When (Be, Zr)-codoped w-GaN with Be on 4.17% and Zr on 4.17% of cation sites (zero stress, single Ga44Be2Zr2N48 SQS, monodomain state) is calculated with hybrid DFT (HSE06) (remark: not checked against measurements), the piezoelectric coefficient e33 is 0.85 C/m2, the piezoelectric coefficient e31 is -0.40 C/m2, the piezoelectric coefficient e15 is -0.27 C/m2 and the piezoelectric modulus e31,f of a laterally clamped film is -0.63 C/m2.